1. antifluorite Na2Te, -1% axial strain in the [001] direction: PET-OMat-S (machine-learned potential) ΔE vs. the undeformed cell 0.219 meV atom⁻¹, axial stress under uniaxial loading (tensile positive) -0.218 GPa
2. B2NP in P-4m2, +1.5% uniaxial strain along [001]: GFN1-xTB (tight binding) ΔE vs. the undeformed cell 2.435 meV atom⁻¹, axial stress under uniaxial loading (tensile positive) 5.899 GPa
3. ZrSiC2 in P3m1, -1.5% equibiaxial strain in (0001): MACE-MPA-0 (machine-learned potential) ΔE vs. the undeformed cell 3.805 meV atom⁻¹, average in-plane stress (tensile positive) -2.983 GPa
4. rock-salt CaO in Fm-3m, +3% uniaxial strain along [001]: rigid-ion Morse (force field) ΔE vs. the undeformed cell 8.431 meV atom⁻¹, axial stress under uniaxial loading (tensile positive) 6.190 GPa
5. NaTlO2 in R-3m, -2% equibiaxial strain in (0001): PET-MAD-S 1.6 (machine-learned potential) ΔE vs. the undeformed cell 7.680 meV atom⁻¹, average in-plane stress (tensile positive) -4.702 GPa
6. TiMoN2 in Imm2, -1.6% equibiaxial strain in (001): PET-MAD-S 1.6 (machine-learned potential) ΔE vs. the undeformed cell 9.838 meV atom⁻¹, average in-plane stress (tensile positive) -10.14 GPa
7. zinc-blende ZnS in F-43m, +1.5% axial strain in the [111] direction: PBE ΔE vs. the undeformed cell 1.538 meV atom⁻¹, axial stress under uniaxial loading (tensile positive) 1.682 GPa
8. rutile SnO2 in P42/mnm, -1.5% biaxial strain in the (001) plane: MACE-MPA-0 (machine-learned potential) ΔE vs. the undeformed cell 4.737 meV atom⁻¹, average in-plane stress (tensile positive) -4.118 GPa
9. LiF in Fm-3m, +1.5% uniaxial strain along [001], other dimensions held: PBE ΔE vs. the undeformed cell 0.635 meV atom⁻¹, axial stress under uniaxial loading (tensile positive) 1.562 GPa
10. galena (PbS) in Fm-3m, +3% biaxial strain in the (001) plane: r2SCAN ΔE vs. the undeformed cell 19.86 meV atom⁻¹, average in-plane stress (tensile positive) 3.723 GPa
11. ordered Ge0.5Si0.5C in P-6m2, +0.75% shear deformation between [11-20] and [0001]: MACE-MPA-0+D3(BJ) (machine-learned potential) (remark: doubtful: it relaxed to a cell whose proportions differ from the given one's by over 8%) ΔE vs. the undeformed cell -0.006 meV atom⁻¹, σ_shear -0.016 GPa
12. B1 BaSe, +2% biaxial (001) strain at constant perpendicular cell length: SCAN ΔE vs. the undeformed cell 7.873 meV atom⁻¹, average in-plane stress (tensile positive) 1.812 GPa